First-principles data

ωB97M-V//PBE0-D3(BJ) gives the gas-phase reaction Rh(iPr-amd)(CO)2 → Rh(CO)2 + iPr-amd (iPr-amd: N,N'-diisopropylacetamidinato) (remark: not checked against measurements; unsure, as CCSD(T) disagrees) a BDE at 298 K of 384.4 kJ/mol, a ΔGr at 298 K and 1 bar of 321 kJ/mol, a ΔGr at 500 K and 1 bar of 275 kJ/mol and a ΔGr at 700 K and 1 bar of 229 kJ/mol.

PBE0-D3(BJ) predicts that the gas-phase reaction InCl2(NMe2) → InCl2 + NMe2 (remark: not checked against measurements) has a BDE at 298 K of 215.0 kJ/mol and a ΔS(298 K, 1 bar) for the reaction of 183 J/(mol K).

r2SCAN-D4//PBE0-D3(BJ) gives the gas-phase reaction CH3I → CH2I + H a BDE at 298 K of 400.9 kJ/mol.

r2SCAN-D4//PBE0-D3(BJ) gives the gas-phase reaction Si(NMe2)2 → Si(NMe2) + NMe2 (remark: not checked against measurements) a BDE at 298 K of 319.8 kJ/mol.

PBE0-D3(BJ) predicts that the gas-phase reaction SeCl2 → SeCl + Cl has a BDE at 298 K of 247.7 kJ/mol and a ΔS(298 K, 1 bar) for the reaction of 116 J/(mol K).

ωB97M-V//PBE0-D3(BJ) gives the gas-phase reaction SnF4(AsH3) → SnF4 + AsH3 (remark: not checked against measurements) a BDE at 298 K of 39.7 kJ/mol, a ΔGr at 298 K and 1 bar of 1 kJ/mol, a ΔGr at 500 K and 1 bar of -27 kJ/mol and a ΔGr at 700 K and 1 bar of -54 kJ/mol.

PBE0-D3(BJ) gives the gas-phase reaction PI3 → PI2 + I a BDE at 298 K of 180.6 kJ/mol and a ΔS(298 K, 1 bar) for the reaction of 138 J/(mol K).

ωB97M-V//PBE0-D3(BJ) predicts that the gas-phase reaction AlMeCl2(C2H4) → AlMeCl2 + C2H4 (remark: this method missed its lab check) has a BDE at 298 K of 44.5 kJ/mol, a ΔGr at 298 K and 1 bar of 4 kJ/mol, a ΔGr at 500 K and 1 bar of -24 kJ/mol and a ΔGr at 700 K and 1 bar of -50 kJ/mol.

r2SCAN-D4//PBE0-D3(BJ) gives the gas-phase reaction PbCl → Pb + Cl (remark: spin-orbit coupling is treated only roughly) a BDE at 298 K of 316.1 kJ/mol.

PBE0-D3(BJ) gives the gas-phase reaction Li(C5Me5) → Li + C5Me5 (remark: not checked against measurements) a BDE at 298 K of 292.1 kJ/mol and a ΔS(298 K, 1 bar) for the reaction of 156 J/(mol K).

r2SCAN-D4//PBE0-D3(BJ) gives the gas-phase reaction SiF3(Me-amd) → SiF2(Me-amd) + F (Me-amd: N,N'-dimethylacetamidinato) a BDE at 298 K of 654.4 kJ/mol.

PBE0-D3(BJ) gives the gas-phase reaction MgCl(OtBu) → MgCl + OtBu (remark: not checked against measurements) a BDE at 298 K of 372.2 kJ/mol and a ΔS(298 K, 1 bar) for the reaction of 160 J/(mol K).

CCSD(T)//PBE0-D3(BJ) predicts that the gas-phase reaction ZnMe(OSiH3) → Zn(OSiH3) + Me (remark: the same calculation in ωB97M-V missed its lab check) has a BDE at 298 K of 330.2 kJ/mol.

PBE0-D3(BJ) gives the gas-phase reaction In(OEt) → In + OEt (remark: not checked against measurements; spin-orbit coupling is treated only roughly) a BDE at 298 K of 315.0 kJ/mol and a ΔS(298 K, 1 bar) for the reaction of 124 J/(mol K).

CCSD(T)//PBE0-D3(BJ) predicts that the gas-phase reaction SnH3(OEt) → SnH3 + OEt (remark: not checked against measurements) has a BDE at 298 K of 329.0 kJ/mol.

PBE0-D3(BJ) predicts that the gas-phase reaction Zr(NMe2)3(NEtMe) → Zr(NMe2)3 + NEtMe (remark: not checked against measurements) has a BDE at 298 K of 352.5 kJ/mol and a ΔS(298 K, 1 bar) for the reaction of 189 J/(mol K).

r2SCAN-D4//PBE0-D3(BJ) predicts that the gas-phase reaction CF3Cl → CF2Cl + F has a BDE at 298 K of 495.6 kJ/mol.

ωB97M(2)//PBE0-D3(BJ) predicts that the gas-phase reaction Co(Me-amd)3 → Co(Me-amd)2 + Me-amd (Me-amd: N,N'-dimethylacetamidinato) (remark: not checked against measurements; the functionals disagree widely; far from the other functionals; a ground state's spin is unsure) has a BDE at 298 K of 262.1 kJ/mol.

PBE0-D3(BJ) gives the gas-phase reaction BH2(NEt2) → BH2 + NEt2 (remark: not checked against measurements) a BDE at 298 K of 534.6 kJ/mol and a ΔS(298 K, 1 bar) for the reaction of 177 J/(mol K).

ωB97M-V//PBE0-D3(BJ) predicts that the gas-phase reaction Ni(C2Me2)(CO)3 → Ni(CO)3 + butyne (C2Me2: 2-butyne, butyne: 2-butyne) (remark: this method missed its lab check) has a BDE at 298 K of 51.6 kJ/mol, a ΔGr at 298 K and 1 bar of 8 kJ/mol, a ΔGr at 500 K and 1 bar of -23 kJ/mol and a ΔGr at 700 K and 1 bar of -54 kJ/mol.

ωB97M-V//PBE0-D3(BJ) predicts that the gas-phase reaction ScH3 → ScH2 + H (remark: not checked against measurements) has a BDE at 298 K of 293.5 kJ/mol, a ΔGr at 298 K and 1 bar of 261 kJ/mol, a ΔGr at 500 K and 1 bar of 238 kJ/mol and a ΔGr at 700 K and 1 bar of 215 kJ/mol.

CCSD(T)//PBE0-D3(BJ) predicts that the gas-phase reaction Y(NHtBu)3 → Y(NHtBu)2 + NHtBu (remark: not checked against measurements) has a BDE at 298 K of 388.0 kJ/mol.

PBE0-D3(BJ) gives the gas-phase reaction LaEt3 → LaEt2 + Et (remark: not checked against measurements) a BDE at 298 K of 253.5 kJ/mol and a ΔS(298 K, 1 bar) for the reaction of 189 J/(mol K).

r2SCAN-D4//PBE0-D3(BJ) predicts that the gas-phase reaction CuCp2 → CuCp + Cp (remark: not checked against measurements) has a BDE at 298 K of 240.2 kJ/mol.